transition-state theory on r²SCAN+rVV10 gives the etch step (*Ge)2(*GeH)Si(OH) + H2O(g) → (*Ge)(*GeH)Si(OH)2 + *GeH (H2O breaking the Si-Ge back bond) on OH/H-terminated Si0.5Ge0.5(100) (OH on Si and H on Ge in each dimer, alternating sides of the row) (site: Si, initial bonds: O 1.66 Å, Ge 2.38 Å, Ge 2.39 Å, Ge 2.46 Å, bond broken: 2.39 Å, cell area: 1.22 nm²) (remark: this method missed its lab check on barriers; one random arrangement of the alloy) a log10 of the rate of crossing the barrier in s⁻¹ (from the gas at 1 Torr, per free site, 25 °C) of -12.8, a log10 of the rate of crossing the barrier in s⁻¹ (from the gas at 1 Torr, per free site, 250 °C) of -6.7, a log10 of the rate of crossing the barrier in s⁻¹ (from the gas at 1 Torr, per free site, 600 °C) of -3.4, a log10 of the rate constant of crossing the barrier in s⁻¹ (from the adsorbed state, 25 °C) of -12.7, a log10 of the rate constant of crossing the barrier in s⁻¹ (from the adsorbed state, 250 °C) of -2.3 and a log10 of the rate constant of crossing the barrier in s⁻¹ (from the adsorbed state, 600 °C) of 3.2.
HSE06 on r²SCAN+rVV10 geometries gives oxygen-deficient ferroelectric o-phase Hf0.5Zr0.5O2 (Pca2_1), uncompensated, O-site vacancy fraction 1.56% (film orientation (111), biaxial strain 0%, one Hf16Zr16O63 SQS, switching path: uniform, via Pbcm, oxygen through the cation planes) a computed band gap (at the transition state) of 2.8 eV.
RPBE//rev-vdW-DF2 gives the reaction Ni(CO)4* → Ni(CO)3* + CO* on Ni/Si-terminated NiSi(111) precovered with 2.6 N(CH3)2 per nm² (1.16 nm² cell) (remark: the layer rearranges into a higher form than its reference, and a lower one may exist; the reactant is unbound in this method, so this means little) an activation barrier from the adsorbed reactant of 1.88 eV.
HISS predicts that a lattice vacancy next to a substitutional nitrogen impurity in diamond (C) (total spin moment of 2 μB in the -1 charge state and 1 μB in the -2 charge state) has a mass-weighted displacement ΔQ between the charge states (-1/-2) of 0.36 amu^½ Å and a largest displacement of an atom between the charge states (-1/-2) of 0.04 Å.
r²SCAN+rVV10 predicts that Al-substituted polar orthorhombic Hf0.5Zr0.5O2 with Al on 6.25% of cation sites and 1.56% of the O sites vacant to compensate it (epitaxially strained to the (001) plane of the polar phase at +1% biaxial strain, in its own lowest-energy orientation, single Hf15Zr15Al2O63 SQS) has a mean Bader charge of Al of 2.59 e, a mean Bader charge of Hf of 2.73 e, a mean Bader charge of Zr of 2.69 e and a mean Bader charge of O of -1.37 e.
binary-encounter-Bethe (BEB) theory on G0W0 levels//ωB97X-D3(BJ) gives gaseous SiMe3(NiPr2) (name: (diisopropylamino)trimethylsilane) (remark: not checked against measurements) an electron-impact ionization rate coefficient (Maxwellian electrons, kT = 2 eV) of 8.1e-16 m³/s, an electron-impact ionization rate coefficient (Maxwellian electrons, kT = 3 eV) of 6.5e-15 m³/s, an electron-impact ionization rate coefficient (Maxwellian electrons, kT = 5 eV) of 4.3e-14 m³/s and an electron-impact ionization rate coefficient (Maxwellian electrons, kT = 10 eV) of 2.3e-13 m³/s.
r²SCAN ΔSCF on r²SCAN+rVV10 geometries gives an N atom (in a molecule with no bond to the surface; bonded to H and 2 C; accepting an H bond from O) of intact adsorbed HNEtMe on amorphous SiO2 with 4.1 OH per nm² (coverage 0.69 per nm²) (remark: not checked against measurements; one small patch, and a learned potential made the glass; the surface is metastable, as it has a lower form; at best metastable, as a reacted form is lower) a core-level N 1s binding-energy shift (relative to N bonded to H and 2 C in gaseous HNEtMe) of 0.66 eV, an initial-state part of the N 1s shift (relative to N bonded to H and 2 C in gaseous HNEtMe) of 1.70 eV and a final-state (screening) part of the N 1s shift (relative to N bonded to H and 2 C in gaseous HNEtMe) of -1.04 eV.
HISS gives C on O's site near the interface of amorphous Al2O3 on β-Ga2O3(-201) (0.8 Å on the β-Ga2O3 side of interface 1) (remark: one site in one model; a metastable level in HSE06; includes a wider rearrangement of the stack; the same calculation in HSE06 missed its lab check) a transition level above valence band of β-Ga2O3 (+5/+4) of 2.28 eV, a transition level above valence band of β-Ga2O3 (+4/+3) of 4.87 eV, a transition level above valence band of β-Ga2O3 (+3/+2) of 3.45 eV and a transition level above valence band of β-Ga2O3 (+2/+1) of 3.38 eV.
PBE0-D3(BJ)//ωB97X-D3(BJ) predicts that the gas-phase dissociative ionization e⁻ + Al(NMe2)3 → Al(NMe2)2 + NMe2⁺ (rearranged) + 2 e⁻ (remark: not checked against measurements) has a thermochemical threshold energy at 0 K of 9.63 eV.
RPBE//r²SCAN+rVV10 gives the removal of one surface atom as GaF3(g) on (10-10) surface of GaN, capped with one F per top-layer Ga and one H per top-layer N, after removal of 3.0 N per nm² with 3 F put in place of each (0.99 nm² supercell) (remark: not checked against measurements; a rebuilt layer, which a real surface needn't reach; an upper bound) a removal energy (at the easiest site found, with any ligands taken from the surface) of 0.72 eV.
B3LYP-D4/C-PCM with 12 explicit outer waters predicts that [Bi(H3SiO4)2(H2O)3]+ (solvent: water) (roughly square pyramidal, singlet, ligand bound by 2 O, protonated at O ×6; ligand, in any protonation state: silicate) (remark: a structure keeps a stray imaginary mode) has a mean bond length from Bi to the ligand's O of 2.141 Å, a mean bond length from Bi to water of 2.523 Å, a number of hydrogen bonds donated to the outer waters of 9 and a number of hydrogen bonds accepted from the outer waters of 5.
DFT-r2SCAN predicts that interstitial H in amorphous In-W-O with an In/W atomic ratio of 14/1 (mean of the values at the individual sites) (remark: a learned potential made the glass; not checked against measurements; leaves out levels buried in the valence band, so may be too shallow; some of its traps are shallow in r2SCAN, and may ionise in a larger cell) has a filled Kohn-Sham defect level relative to the conduction band minimum (charge -1, as a hydroxyl beside two trapped electrons) of -0.14 eV.